First-principles data

r²SCAN+rVV10 gives the reaction [C6H4N3]H* + Hf(NMe2)4 → [C6H4N3]Hf(NMe2)3* + HNMe2 (Hf(NMe2)4 = tetrakis(dimethylamido)hafnium) at a full inhibitor layer of benzotriazole (bound by benzotriazole → C6H5N3*; 2.0 per nm²) on bare W(110) (1.48 nm² cell) a Bader charge of the reacting H atom at the transition state of 0.48 e and a Bader charge of the reacting Hf atom at the transition state of 2.39 e. r²SCAN+rVV10 predicts that the etch step *OH + *OH → *O + H2O(g) (H2O forming from OH and a neighbouring OH; once the site has reacted with 2 HCl) on bare wurtzite ZnO(10-10) (1.34 nm² cell) has a Bader charge of the reacting H atom at the transition state of 0.62 e. r²SCAN+rVV10 gives the reaction C6H11O* + H2O → C6H12O + OH* at a full inhibitor layer of 3-hexyne (bound by hexyne + H* → C6H11*; 2.8 per nm²) on Cu$_{2}$O(100) with 5.6 bridging OH/nm² (model of native copper oxide) (simulation cell cross-section 1.43 nm²) (remark: the reference surface relaxed to a lower form) a Bader charge of the reacting H atom at the transition state of 0.65 e. r²SCAN+rVV10 gives the reaction C6H11O* + H* → C6H12O at a full inhibitor layer of 3-hexyne (bound by hexyne + H* → C6H11*; 3.0 per nm²) on hydroxylated monoclinic ZrO$_{2}$($\bar{1}$11) with 4.5 bridging OH nm⁻² (simulation cell cross-section 1.33 nm²) a Bader charge of the reacting H atom at the transition state of 0.62 e and a Bader charge of the reacting C atom at the transition state of -0.08 e. r²SCAN+rVV10 predicts that the reaction N-H* + Mo(NtBu)2(NMe2)2 → N-Mo(NtBu)2(NMe2)* + HNMe2 (Mo(NtBu)2(NMe2)2 = bis(tert-butylimido)bis(dimethylamido)molybdenum) at a full inhibitor layer of acetic acid (bound by AcOH + NH2* → C2H3O2* + NH3; 4.3 per nm²), less one molecule per cell, on non-crystalline Si$_{3}$N$_{4}$ with 4.3 surface NH$_{2}$ and 4.3 surface NH per square nanometer (simulation cell cross-section 1.16 nm²) (remark: an unconfirmed saddle; one patch of a glass that a learned potential made; the slab has a lower form) has a Bader charge of the reacting H atom at the transition state of 0.46 e and a Bader charge of the reacting Mo atom at the transition state of 2.26 e. r²SCAN+rVV10 predicts that the reaction O-H* + RuO4 → O-RuO3(OH)* at a full inhibitor layer of CF3COOH (bound by CF3COOH + OH* → C2O2F3* + H2O; 3.4 per nm²) on amorphous SiO2 with 4.1 OH per nm² (1.45 nm² cell) (remark: one patch of a glass that a learned potential made; the slab has a lower form) has a Bader charge of the reacting H atom at the transition state of 0.65 e and a Bader charge of the reacting Ru atom at the transition state of 2.44 e. r²SCAN+rVV10 predicts that the reaction O-H* + Hf(OtBu)4 → O-Hf(OtBu)3* + tBuOH (Hf(OtBu)4 = tetrakis(tert-butoxo)hafnium) at a full inhibitor layer of aniline (bound by aniline + OH* → C6H6N* + H2O; 4.2 per nm²), less one molecule per cell, on a-HfO$_{2}$ with a surface OH coverage of 6.7 per nm² (simulation cell cross-section 1.19 nm²) (remark: a surface atom is drawn up, over an unknown barrier; an unconfirmed saddle; one patch of a glass that a learned potential made) has a Bader charge of the reacting H atom at the transition state of 0.61 e and a Bader charge of the reacting Hf atom at the transition state of 2.68 e. r²SCAN+rVV10 predicts that the reaction O-H* + TiCl4 → O-TiCl3* + HCl on O-covered TiN(111) (1 ML O in the sites the next N layer would occupy), 1/3 of the O carrying H (simulation cell cross-section 0.93 nm²) (remark: a structure isn't fully relaxed) has a Bader charge of the reacting H atom at the transition state of 0.40 e, a Bader charge of the reacting Ti atom at the transition state of 2.05 e and a Bader charge of the reacting Cl atom at the transition state of -0.42 e. r²SCAN+rVV10 predicts that the reaction O-H* + TiCl4 → O-TiCl3* + HCl (first ligand exchange) on hydroxylated anatase TiO$_{2}$(001), OH_t density = 4.7 nm⁻² (t = terminal) (periodic surface cell, 1.28 nm²) (remark: other bonds change too) has a Bader charge of the reacting H atom at the transition state of 0.53 e, a Bader charge of the reacting Ti atom at the transition state of 2.10 e and a Bader charge of the reacting Cl atom at the transition state of -0.58 e. r²SCAN+rVV10 gives the reaction O-H* + MoO2Cl2 → O-MoOCl2(OH)* at a full inhibitor layer of butylphosphonic acid (bound by BuPO3H2 + OH* → PC4H10O3* + H2O; 4.7 per nm²), less one molecule per cell, on a-Ta$_{2}$O$_{5}$ with a surface OH coverage of 4.7 per nm² (simulation cell cross-section 1.27 nm²) (remark: a surface atom is drawn up, over an unknown barrier; an unconfirmed saddle; one patch of a glass that a learned potential made; the reference layer relaxed to a lower form; the slab has a lower form) a Bader charge of the reacting H atom at the transition state of 0.63 e and a Bader charge of the reacting Mo atom at the transition state of 2.54 e. r²SCAN+rVV10 predicts that the reaction N-H* + SiMe3(NMe2) → N-SiMe3* + HNMe2 (SiMe3(NMe2) = (dimethylamino)trimethylsilane) on AlN(0001) surface terminated by NH$_{2}$ on three quarters of the top Al and by NH$_{3}$ on the remaining quarter (simulation cell cross-section 1.00 nm²) (remark: the polar slab has an unscreened field) has a Bader charge of the reacting H atom at the transition state of 0.44 e and a Bader charge of the reacting Si atom at the transition state of 2.87 e. r²SCAN+rVV10 predicts that the reaction Si-H* + SiMe3(NMe2) → Si-SiMe3* + HNMe2 (SiMe3(NMe2) = (dimethylamino)trimethylsilane) on 4H-SiC(0001) slab with every top-layer silicon atom terminated by one hydrogen atom (simulation cell cross-section 0.98 nm²) (remark: on the hexagonally stacked one of this polytype's two terraces) has a Bader charge of the reacting H atom at the transition state of 0.38 e and a Bader charge of the reacting N atom at the transition state of -1.13 e.